Simulation summary

crystal & space group & method & thermal pressure coefficient along the a axis at 300 K [MPa/K] & thermal pressure coefficient along the b axis at 300 K [MPa/K] & temperature derivative of thermal pressure in the c direction at 300 K [MPa/K] \\
\hline
Sb4 Te3 & R3̄m & r²SCAN+rVV10 & 1.6 & 1.6 & 1.3 \\
V₂AlC MAX phase & - & r²SCAN & 3.8 & 3.8 & 3.7 \\
tetragonal double perovskite Sr₂GaSbO₆ & - & r²SCAN & 5.4 & 5.4 & 3.5 \\
ordered ZnTe₀.₂₅Se₀.₇₅ & R3m & r²SCAN+rVV10 & 1.4 & 1.4 & 1.4 \\
S1 V3 & P4₂/nbc & r²SCAN & 4.8 & 4.8 & 5.9 \\
Ag1 Al2 Cu1 Te4 & I4̄ & r²SCAN+rVV10 & 1.3 & 1.3 & 1.1 \\
NiAl3 & Pnma & r²SCAN & 4.0 & 4.3 & 4.1 \\
La4 Mn1 O1 Se6 & P6₃mc & r²SCAN & 2.9 & 2.9 & 2.6 \\